Calculated properties

At the LDA level, Ir₂NiCo₉ (P6̄2m) shows a magnetic moment of 1.2 μB/atom.